Simulation summary

Task: estimate the DFT (r2SCAN) result for the Cu6Ag(100) surface (#71) (5.3 Å thin film).
Answer: mean distance to the nearest neighbour 2.462 Å, distance between the film's outermost nuclei 4.046 Å and shortest distance between two atoms 2.411 Å

Q: What does DFT (r2SCAN) give for the In2NbTa2Se6(10-11) surface (#155) (10.1 Å thin film)?
A: The mean distance to the nearest neighbour is 2.619 Å, the distance between the film's outermost nuclei is 9.809 Å and the shortest distance between two atoms is 2.455 Å.

Q: What does DFT (r2SCAN) give for the BiCuSrS3(010) surface (#11) (7.9 Å thin film)?
A: The mean distance to the nearest neighbour is 2.506 Å, the distance between the film's outermost nuclei is 6.435 Å and the shortest distance between two atoms is 2.251 Å.

Q: What does DFT (r2SCAN) give for the BiSn2Au(11-20) surface (#160) (4.3 Å thin film)?
A: The mean distance to the nearest neighbour is 2.851 Å, the distance between the film's outermost nuclei is 3.228 Å and the shortest distance between two atoms is 2.740 Å.

Q: What does DFT (r2SCAN) give for the InZrSc(10-10) surface (#194) (13.0 Å thin film)?
A: The mean distance to the nearest neighbour is 2.936 Å, the distance between the film's outermost nuclei is 11.75 Å and the shortest distance between two atoms is 2.871 Å.

Q: What does hybrid DFT (HSE06) give for the BiCaO2Cl(010) surface (#11) (6.1 Å thin film)?
A: The mean distance to the nearest neighbour is 2.241 Å, the distance between the film's outermost nuclei is 4.129 Å and the shortest distance between two atoms is 2.035 Å.

Task: estimate the DFT (r2SCAN) result for the Ni2PtCoSi5(11-20) surface (#156) (5.6 Å thin film).
Answer: mean distance to the nearest neighbour 2.245 Å, distance between the film's outermost nuclei 4.008 Å and shortest distance between two atoms 2.094 Å

Task: estimate the DFT (PBEsol) result for a sheet of Sn2GeS2Se4.
Answer: mean distance to the nearest neighbour 2.539 Å, height between the outermost atoms 3.211 Å, lattice constant a 7.363 Å, lattice constant b 9.698 Å, mean distance from Sn to its 6 nearest neighbours 2.640 Å and mean distance from Ge to its 6 nearest neighbours 2.550 Å